ZnCdEuP<sub>2</sub> in P3m1, (11-20) plane strained biaxially by +3%
functional: GGA-PBEsol
strain along the (11-20) plane normal: -1.849 %

ordered ZnS<sub>0.5</sub>Se<sub>0.5</sub> in P3m1, (11-20) plane strained biaxially by +1%
functional: r²SCAN
strain along the (11-20) plane normal: -0.770 %

HfTi<sub>2</sub>CN<sub>2</sub> in P3m1, (11-20) plane strained biaxially by -3%
functional: GGA-PBEsol
strain along the (11-20) plane normal: 1.876 %

hcp Cu in P63/mmc, -1.2% biaxial strain in the (11-20) plane
functional: GGA-PBEsol
strain along the (11-20) plane normal: 1.235 %

ordered Ta<sub>0.2</sub>Nb<sub>0.8</sub>N in P-6m2, (11-20) plane strained biaxially by -1.2%
functional: r²SCAN
strain along the (11-20) plane normal: 0.747 %

C14 Laves phase Fe<sub>2</sub>Ti in P6<sub>3</sub>/mmc, (11-20) plane strained biaxially by +2%
functional: GGA-PBEsol
strain along the (11-20) plane normal: -1.784 %

PdTeSe in P3m1, +1% biaxial strain in the (11-20) plane
functional: PBE+D3(BJ)
strain along the (11-20) plane normal: -0.975 %

ordered AlAs<sub>0.5</sub>Sb<sub>0.5</sub> in R3m, (11-20) plane strained biaxially by -1%
functional: GGA-PBE
strain along the (11-20) plane normal: 0.622 %